formula & symmetry & system & method & remark & result \\
\hline
Mo(110) with one threefold-site O atom per two top-layer Mo atoms (2×1 periodicity) & - & F atom (bonded to Hf, and to Mo of the surface; one of 2 alike) of intact adsorbed HfF4, surface coverage 0.89 nm⁻² & RPBE ΔSCF on r2SCAN+rVV10 geometries & not checked against measurements & core-level F 1s binding-energy shift (relative to F bonded to Hf in gaseous HfF4, after adding the adsorbate-free surface's work function) -3.01 eV \\
pristine monoclinic HfO2(-111) & - & F atom (in F5Mo; bonded to Mo, and to Hf of the surface; one of 2 alike) of reacted MoF6 (split into F5Mo (on Hf and O) and F (on Hf)), surface coverage 0.76 nm⁻² & HSE06 ΔSCF on r2SCAN+rVV10 geometries & not checked against measurements; other products may be lower & core-level F 1s binding-energy shift (relative to F bonded to Mo in gaseous MoF6) -2.52 eV \\
bare Ir(111) & - & F atom (in F5Mo; bonded to Mo; one of 3 alike) of the adsorbed product of the step MoF6 → MoF5* + F*, coverage 0.98 per nm² & PBEsol ΔSCF on r2SCAN+rVV10 geometries & not checked against measurements; the product may have lower forms & core-level F 1s binding-energy shift (relative to F bonded to Mo in gaseous MoF6, after adding the adsorbate-free surface's work function) -3.71 eV \\
uncovered, distorted (100) face of TaN in its cubic phase & - & F atom (bonded to Ta of the surface; one of 2 alike) of reacted CF4 (split into CF2 (on Ta) and 2 × F (on Ta)), surface coverage 0.65 nm⁻² & r2SCAN ΔSCF on r2SCAN+rVV10 geometries & not checked against measurements; the thin slab distorts; the surface is metastable, as it has a lower form; the slab is probably too thin, so it may be 0.4 eV off; other products may be lower & core-level F 1s binding-energy shift (relative to F bonded to C in gaseous CF4, after adding the adsorbate-free surface's work function) -7.82 eV; initial-state part of the F 1s shift (relative to F bonded to C in gaseous CF4, after adding the adsorbate-free surface's work function) -3.75 eV; final-state (screening) part of the F 1s shift (relative to F bonded to C in gaseous CF4, after adding the adsorbate-free surface's work function) -4.07 eV \\
clean surface of InGaZnO4 in the amorphous phase & - & F atom (in ClF2; bonded to Cl, and to In of the surface) of reacted ClF3 (split into ClF2 (on In and O) and F (on Zn)), surface coverage 0.86 nm⁻² & PBEsol ΔSCF on r2SCAN+rVV10 geometries & not checked against measurements; one small patch, and a learned potential made the glass; other products may be lower; less sure, as electrons probably drifted into a level that the hole pulls down & core-level F 1s binding-energy shift (relative to F bonded to Cl in gaseous ClF3, the mean over its unlike such atoms) -2.30 eV \\
bare NiSi(010), in the setting Pnma, whose b is the shortest axis & - & F atom (bonded to Si of the surface) of reacted SiMe3F (split into C3H9Si (on Si) and F (on Si)), coverage 0.89 per nm² & RPBE ΔSCF on r2SCAN+rVV10 geometries & not checked against measurements; the thin slab distorts; the surface is metastable, as it has a lower form; other products may be lower & core-level F 1s binding-energy shift (relative to F bonded to Si in gaseous SiMe3F, after adding the adsorbate-free surface's work function) -2.12 eV \\
pristine monoclinic ZrO2(-111) & - & F atom (bonded to 2 Zr of the surface) of reacted SiF4 (split into F3Si (on O and Zr) and F (on Zr)), surface coverage 0.75 nm⁻² & PBEsol ΔSCF on r2SCAN+rVV10 geometries & not checked against measurements; other products may be lower & core-level F 1s binding-energy shift (relative to F bonded to Si in gaseous SiF4) -5.39 eV \\
α-cristobalite SiO2(101) with 2.4 OSiMe3 and 2.4 OH per nm² & - & F atom (bonded to B; one of 3 alike) of intact adsorbed BF3, coverage 0.61 per nm² & r2SCAN ΔSCF on r2SCAN+rVV10 geometries & not checked against measurements; one of several forms of this termination & core-level F 1s binding-energy shift (relative to F bonded to B in gaseous BF3) -3.21 eV; initial-state part of the F 1s shift (relative to F bonded to B in gaseous BF3) -1.84 eV; final-state (screening) part of the F 1s shift (relative to F bonded to B in gaseous BF3) -1.37 eV \\
amorphous Al2O3 with 7.2 F per nm² & - & F atom (bonded to Al of the surface) of reacted XeF2 (split into Xe (with no bond to the surface) and 2 × F (on Al)), coverage 0.90 per nm² & HSE06 ΔSCF on r2SCAN+rVV10 geometries & not checked against measurements; one small patch, and a learned potential made the glass; the surface is metastable, as it has a lower form; other products may be lower & core-level F 1s binding-energy shift (relative to F bonded to Xe in gaseous XeF2) -0.58 eV \\
GaN & - & fluorine–vacancy complex (F_i–V_Ga), charge -2, atom: F with 1 N at 1.47 Å, part of the defect & PBEsol ΔSCF on r2SCAN geometries & such values missed their lab check, which had only other elements; less sure, as charge may have moved towards the hole & core-level F 1s binding-energy shift (relative to F on N's site at charge +2) -2.67 eV \\
ZnO & - & tin–fluorine complex (Sn_Zn–F_O), charge +1, atom: F with 3 Zn at 2.06 Å and 2 O at 2.64 to 2.65 Å, part of the defect & r2SCAN ΔSCF & such values missed their lab check, which had only other elements & core-level F 1s binding-energy shift (relative to F on O's site at charge +1) -0.85 eV; initial-state part of the F 1s shift (relative to F on O's site at charge +1) -0.81 eV; final-state (screening) part of the F 1s shift (relative to F on O's site at charge +1) -0.04 eV \\
bare Si(100), with buckled dimers (p(2×2)) & - & F atom (in C4F6, which has no bond to the surface; bonded to C; F-C 1.30 Å; one of 2 alike) of reacted octafluorocyclobutane (split into C4F6 (with no bond to the surface) and 2 × F (on Si)), coverage 0.85 per nm² & PBEsol ΔSCF on r2SCAN+rVV10 geometries & not checked against measurements; other products may be lower; less sure, as electrons probably drifted into a level that the hole pulls down & core-level F 1s binding-energy shift (relative to F bonded to C in gaseous C4F8) -0.81 eV \\
bare TiN (100) substrate & - & F atom (bonded to N; one of 3 alike) of intact adsorbed NF3, surface coverage 0.86 nm⁻² & PBEsol ΔSCF on r2SCAN+rVV10 geometries & not checked against measurements; at best metastable, as a reacted form is lower & core-level F 1s binding-energy shift (relative to F bonded to N in gaseous NF3, after adding the adsorbate-free surface's work function) -5.03 eV \\
HfZrO4 & Pc & fluorine–fluorine complex (F_O–F_O), polar orthorhombic phase, Hf and Zr in alternate (001) planes, charge -2, on the O site with 2 Zr at 2.04 to 2.16 Å and 1 Hf at 2.13 Å and the O site with 2 Zr at 2.03 to 2.16 Å and 1 Hf at 2.13 Å, atom: F with 1 Hf at 2.10 Å, 2 Zr at 2.12 to 2.31 Å, 4 O at 2.45 to 2.72 Å and 1 F at 2.53 Å, part of the defect & r2SCAN ΔSCF & such values missed their lab check, which had only other elements & core-level F 1s binding-energy shift (relative to F on O's site at charge +1) -0.64 eV; initial-state part of the F 1s shift (relative to F on O's site at charge +1) -0.48 eV; final-state (screening) part of the F 1s shift (relative to F on O's site at charge +1) -0.16 eV \\
β-Si3N4(0001) termination carrying 6.0 NH2 + 6.0 NH per nm² & - & F atom (in F4H2NW; bonded to W; accepting an H bond from N; one of 3 alike) of the adsorbed product of the step N-WF5* + NH3 → N-WF4(NH2)* + HF (earlier: WF6 binds at N-H and loses F as HF), surface coverage 0.67 nm⁻² & HSE06 ΔSCF on r2SCAN+rVV10 geometries & not checked against measurements; the product may have lower forms & core-level F 1s binding-energy shift (relative to F bonded to W in gaseous WF6) -5.31 eV \\
clean Co(0001) & - & F atom (bonded to 3 Co of the surface; one of 2 alike) of reacted XeF2 (split into Xe (with no bond to the surface) and 2 × F (on Co)), surface coverage 1.19 nm⁻² & RPBE ΔSCF on r2SCAN+rVV10 geometries & not checked against measurements; other products may be lower & core-level F 1s binding-energy shift (relative to F bonded to Xe in gaseous XeF2, after adding the adsorbate-free surface's work function) -2.73 eV \\
clean Cu(111) & - & F atom (bonded to C; one of 3 alike) of intact adsorbed CF3, surface coverage 1.14 nm⁻² & RPBE ΔSCF on r2SCAN+rVV10 geometries & not checked against measurements & core-level F 1s binding-energy shift (relative to F bonded to H in gaseous HF, after adding the adsorbate-free surface's work function) -3.83 eV \\
bare NiAl (110) substrate & - & F atom (in CF; bonded to C) of reacted CF2 (split into CF (on Al and Ni) and F (on Al)), surface coverage 1.08 nm⁻² & r2SCAN ΔSCF on r2SCAN+rVV10 geometries & not checked against measurements; other products may be lower & core-level F 1s binding-energy shift (relative to F bonded to C in gaseous CF2, after adding the adsorbate-free surface's work function) -5.84 eV; initial-state part of the F 1s shift (relative to F bonded to C in gaseous CF2, after adding the adsorbate-free surface's work function) -1.78 eV; final-state (screening) part of the F 1s shift (relative to F bonded to C in gaseous CF2, after adding the adsorbate-free surface's work function) -4.06 eV \\
clean Ru(0001) & - & F atom (bonded to Hf) of intact adsorbed HfF4, surface coverage 0.99 nm⁻² & PBEsol ΔSCF on r2SCAN+rVV10 geometries & not checked against measurements & core-level F 1s binding-energy shift (relative to F bonded to Hf in gaseous HfF4, after adding the adsorbate-free surface's work function) -3.12 eV \\
4H-SiC & - & fluorine–fluorine complex (F_i–F_C), 4H polytype, charge +2, on the C site with 4 Si at 1.89 Å, atom: F with 2 Si at 1.76 to 1.77 Å and 1 F at 2.03 Å, part of the defect & PBEsol ΔSCF on r2SCAN geometries & such values missed their lab check, which had only other elements & core-level F 1s binding-energy shift (relative to F on C's site at charge +1) 0.68 eV \\
bare RuAl (110) substrate & - & F atom (bonded to C; one of 6 alike) of intact adsorbed hexafluorobutadiene, surface coverage 1.00 nm⁻² & RPBE ΔSCF on r2SCAN+rVV10 geometries & not checked against measurements; at best metastable, as a reacted form is lower & core-level F 1s binding-energy shift (relative to F bonded to C in gaseous C4F6, 1.31 Å from its heavy neighbour, after adding the adsorbate-free surface's work function) -4.06 eV \\
Si0.5Ge0.5(100)-(2×1):H with one H per dimer atom & - & F atom (in CF2; bonded to C; one of 2 alike) of reacted CF2 (inserted into a surface Ge-Si bond), surface coverage 0.82 nm⁻² & HSE06 ΔSCF on r2SCAN+rVV10 geometries & not checked against measurements; one random arrangement of the alloy; other products may be lower & core-level F 1s binding-energy shift (relative to F bonded to C in gaseous CF2) -4.81 eV \\
AlN(0001) slab with a mixed top termination of 75% Al–NH2 and 25% Al–NH3 & - & F atom (in HF, which has no bond to the surface; bonded to H; donating an H bond to F) of reacted F2 (split into HF (with H from the slab, with no bond to the surface) and F (on Al)), surface coverage 1.00 nm⁻² & PBEsol ΔSCF on r2SCAN+rVV10 geometries & not checked against measurements; the slab has an unscreened polarization field; other products may be lower & core-level F 1s binding-energy shift (relative to F bonded to F in gaseous F2) -6.25 eV \\